Computed values

compound & space group & system & functional & remark & result & experiment \\
\hline
In2Ga2AlAs5 & R3m & R3m order with 29% unlike pairs & DFT-PBEsol & - & total energy minus that of the R3m configuration in which 43% of pairs are unlike -1.537 meV per atom & - \\
YLuSi2O7 & C2 & +0.8% uniaxial strain along [001] & DFT-r2SCAN & - & lattice parameter a 6.816 Å; lattice parameter b 8.884 Å; unit-cell parameter c 4.771 Å; mass per unit volume 5.076 g/cm3; nearest-neighbor distance averaged over all atoms 1.738 Å; shortest Y–neighbor distance in the first coordination shell 2.238 Å & - \\
PdNi2 & P-3m1 & - & PET-OMat-S (machine-learned potential) & - & V/N 12.5 Å3/atom & - \\
1T-VS2 & P-3m1 & on the lattice of CrS2 & rVV10 & doubtful & density of electronic states g(E) within roughly 0.2 eV on either side of the Fermi level 0.485 states/eV per atom; spin polarization near EF 62.98 % & - \\
R8 Sn & R-3 & - & LDA (VWN) & - & density of electronic states g(E) within roughly 0.2 eV on either side of the Fermi level 0.211 states/eV per atom & - \\
CoFe & Cmmm & +0.5% uniaxial strain parallel to [001] & DFT-PBE & - & density of electronic states g(E) within roughly 0.2 eV on either side of the Fermi level 0.861 states/eV per atom; average Fermi velocity 3.599 10⁵ m/s; spin polarization near EF -61.21 %; max. atomic spin moment ms 2.531 Bohr magnetons & unstrained CoFe (ordered CsCl type, Pm-3m): ordered moment 3.05 μB (for Fe, approximate) \\
SiSe2 & P63/mmc & - & r2SCAN+D3(BJ) & doubtful: it relaxed to a cell whose proportions differ from the given one's by over 8% & density of electronic states g(E) within roughly 0.2 eV on either side of the Fermi level 0.273 states/eV per atom; energy relative to the Ibam phase 532.8 meV per atom & - \\
Sn2GePb & P3m1 & - & DFT-PBEsol & - & density of electronic states g(E) within roughly 0.2 eV on either side of the Fermi level 0.173 states/eV per atom & - \\